Calculated properties

DD-r²SCANH run on HgMnF6 (mercury manganese fluoride) (R-3), neutral F self-interstitial (F_i), 32-atom host supercell finished: calculated gap between filled and empty levels = 4.985 eV, net spin moment of the cell = 13 μB, largest spin moment on one atom = 2.705 μB
vdW-DF-cx run on Cd3Zn2S2Se3 (R3m), substitutional Te impurity at the S site (Te_S) (next to 3 Cd and 1 Zn), Te doping level: 25% finished: calculated gap between filled and empty levels = 0.000 eV
r²SCAN+D3(BJ) run on BaCuP2O7 (P-1), neutral O vacancy (site 2 of 7), 44-atom cell finished: calculated gap between filled and empty levels = 0.636 eV
PBEsol run on GaAl3AsSb3 (Amm2), neutral H interstitial defect (H_i), 32-atom host supercell finished: calculated gap between filled and empty levels = 0.000 eV
r2SCAN run on CdBi2PbO6 (cadmium bismuth lead oxide) (R3), substitutional F impurity at the O site (F_O) (site 1 of 2), 1 of 24 replaced finished: calculated gap between filled and empty levels = 0.531 eV
HISS run on ZrPdSi (zirconium palladium silicide) (Pnma) finished: calculated gap between filled and empty levels = 0.000 eV
evGW0@r²SCAN run on Cs2SnBr2Cl4 (I4/mmm), substitutional I impurity at the Br site (I_Br), 1 of 8 replaced finished: calculated gap between filled and empty levels = 4.676 eV
BEEF-vdW run on Hg7Se2Te5 (P1), substitutional vanadium impurity at the Hg site (site 5 of 7), 1 of 14 replaced (remark: doubtful: the moment doesn't fit the electron count, so bands are partly filled on this k-mesh) finished: calculated gap between filled and empty levels = 0.000 eV
GW (G0W0 from HSE06) run on 2H-SiC (P63mc), Pd substituting for Si, 1 in 24 finished: calculated gap between filled and empty levels = 1.436 eV
SCAN0 run on GaAl3PAs3 (P3m1), neutral As vacancy defect (Vac_As) (next to 3 Al and 1 Ga), 32-atom host supercell finished: calculated gap between filled and empty levels = 0.000 eV
BEEF-vdW run on Sn2WMoS8 (tin tungsten molybdenum sulfide) (P3m1), substitutional Sb impurity at the S site (Sb_S) (site 5 of 8), 1 of 32 replaced finished: calculated gap between filled and empty levels = 0.000 eV
r2SCAN run on PdAg2F5 (P-1), neutral Ag vacancy, 32-atom cell finished: calculated gap between filled and empty levels = 0.000 eV